Calculated properties

Task: estimate the mBEEF result for the (110) surface of AgCu (space group P4/mmm) (8.2 Å film).
Answer: WF 4.38 eV

Q: What does BEEF-vdW give for a substitutional Sn impurity at the Ga site in Mn2ZnGa (space group P4/mmm) (1/8 substitution)?
A: The density of states N(E) averaged over approximately EF ± 0.4 eV is 0.627 states/eV per atom, the spin polarization near the Fermi level is -40.52 %, the net spin magnetisation per cell is 45.56 μB and the max. atomic spin moment ms is 2.915 μB.

Task: estimate the r²SCAN result for LaScO3 (space group R-3).
Answer: bulk modulus K 137 GPa

Q: What does GGA-PBEsol give for Ta2NbV2N5 (space group P3m1)?
A: The density of states N(E) averaged over approximately EF ± 0.4 eV is 0.163 states/eV per atom.

Q: What does BEEF-vdW give for a substitutional Hf impurity at the Ir site in IrAl3 (space group P6_3/mmc) (x_Hf = 25%)?
A: The density of states N(E) averaged over approximately EF ± 0.4 eV is 0.310 states/eV per atom.

Q: What does HSE give for Hf3Zn2In (space group P4/mmm)?
A: The calculated Eg is 0.00 eV.

Task: estimate the r²SCAN result for the (110) facet of Ti4AlSb (space group C2/m) (3.4 Å thick layer).
Answer: calculated Eg 0.00 eV

Task: estimate the GGA-PBEsol result for a neutral Ga-on-P antisite (site 2 of 3) in ordered GaP0.75Sb0.25 (space group R3m) (32-atom host supercell) (remark: doubtful).
Answer: net spin magnetisation per cell 0.145 μB and max. atomic spin moment ms 0.027 μB

Task: estimate the r²SCAN result for a substitutional Sb impurity at the Te site in K2PtTe2 (space group C2/m) (1/14 substitution).
Answer: unit cell dimension a 8.917 Å, cell parameter along the b axis 10.29 Å, lattice parameter c 3.994 Å, ⟨dNN⟩ (dopant site, 2-fold coordination) 2.604 Å and per-atom volume change ΔV/V0 0.319 %

Task: estimate the r2SCAN+D3(BJ) result for LiZnCl3 (space group Cmc21).
Answer: unit cell dimension a 3.665 Å, cell parameter along the b axis 19.13 Å and lattice parameter c 6.089 Å

Task: estimate the HSE03 result for the (010) surface of Ni5Si (space group Pmmn) (10.9 Å film) (remark: doubtful: it includes the strain energy of another functional's geometry).
Answer: specific surface energy 1.73 J/m^2

Task: estimate the GGA-PBEsol result for ordered Mg0.5Zn0.5Rh2Ga (space group P4/mmm).
Answer: atomic volume 13.5 Å3/atom

Q: What does LDA give for a substitutional O impurity at the F site in NaRhF6 (space group Fm-3m) (x_O = 16.7%)?
A: The spin polarization near the Fermi level is 35.34 %, the net spin magnetisation per cell is 2.467 μB and the max. atomic spin moment ms is 1.093 μB.

Q: What does WC give for Na10CuAgAs4 (space group P2/m)?
A: The harmonic mean of the directional hole effective masses is 0.489 m_e.

Task: estimate the mBJ result for a substitutional Mo impurity at the Zr site (8-fold site) in Zr3GeO8 (space group I-42m) (1/6 substitution).
Answer: net spin magnetisation per cell 2 μB and max. atomic spin moment ms 1.695 μB

Task: estimate the BEEF-vdW result for a neutral native O interstitial in double perovskite Ca2MnWO6 (40-atom host supercell) (remark: not the ground state).
Answer: net spin magnetisation per cell 18 μB and max. atomic spin moment ms 4.404 μB

Q: What does HISS+SOC give for a (10-10)-cut slab of Ta2NbP3 (thickness ≈ 10 Å, indexed as {11-20} in the underlying hexagonal cell, W substituted for the outermost Ta)?
A: The density of states N(E) averaged over approximately EF ± 0.2 eV is 0.342 states/eV per atom.

Q: What does HSE give for a neutral I-on-Br antisite in Sr2H2BrI (space group P4mm) (24-atom cell)?
A: The calculated largest energy gap near the Fermi level is 4.312 eV and the calculated HOMO-LUMO energy gap ΔEHL is 4.312 eV.

Q: What does HSE give for a neutral Cd-on-Zn antisite (site 1 of 4) in Cd3Zn5Te8 (space group Pmm2) (32-atom cell, from the pure elements) (remark: doubtful: it includes the strain energy of another functional's geometry)?
A: The E_f is 0.11 eV.

Q: What does evGW@r2SCAN give for a substitutional Se impurity at the S site (3-fold site) in AgAuS2 (space group P2_1/c) (x_Se = 6.25%)?
A: The calculated largest energy gap near the Fermi level is 1.522 eV and the calculated HOMO-LUMO energy gap ΔEHL is 1.522 eV.

Task: estimate the PET-OMAD-S (machine-learned potential) result for the (010) facet of ordered Mg0.5Cd0.5S (space group Pmc2_1) (21.1 Å thick layer).
Answer: specific surface energy 0.41 J/m^2

Q: What does M06-SX give for a substitutional Cs impurity at the K site in KTlTe5 (space group Cm) (1/4 substitution)?
A: The calculated largest energy gap near the Fermi level is 0.810 eV and the calculated HOMO-LUMO energy gap ΔEHL is 0.810 eV.

Task: estimate the TM result for the (10-10) facet of β-NaN3 (10.5 Å thick layer) (remark: doubtful: it includes the strain energy of another functional's geometry).
Answer: specific surface energy 0.49 J/m^2

Task: estimate the GGA-PBEsol result for a substitutional Br impurity at the Te site in Pt3Bi4Te2 (space group P31m) (1/6 substitution).
Answer: substitution energy E_sub 0.22 eV

Task: estimate the HSEsol result for a sheet of AcFBrI (space group R3m) (3 layers) (remark: doubtful).
Answer: IP 7.15 eV

Q: What does LDA give for the (10-10) surface of Rb2LiCrI6 (space group P-3m1) (6.8 Å film)?
A: The calculated Eg is 0.99 eV.

Q: What does PET-OMat-S (machine-learned potential) give for a substitutional Pb impurity at the Nb site in InNbO4 (space group P2/c) (1/4 substitution)?
A: The substitution energy E_sub is 7.81 eV.

Task: estimate the rVV10 result for a neutral missing S atom (site 2 of 3) in NbW3S3Se5 (space group Pm) (24-atom simulation cell, with respect to the elemental phases).
Answer: E_f 3.54 eV

Q: What does r2SCAN+D3(BJ) give for ordered Ag2SiTe2.5Se0.5 (space group Cm)?
A: The formation energy per atom is -0.06 eV/atom.

Task: estimate the r2SCAN+SOC result for a substitutional Re impurity at the W site in β-WB (space group Cmcm) (1/14 substitution).
Answer: density of states N(E) averaged over approximately EF ± 0.4 eV 0.363 states/eV per atom

Q: What does r2SCAN+D3(BJ)-ATM give for a substitutional Se impurity at the S site in AgInGeS4 (space group I-4) (1/20 substitution)?
A: The calculated largest energy gap near the Fermi level is 1.955 eV and the calculated HOMO-LUMO energy gap ΔEHL is 1.955 eV.

Task: estimate the HISS result for the (010) surface of Ni3AgSn2Bi (space group Cm) (10.4 Å film).
Answer: WF 4.56 eV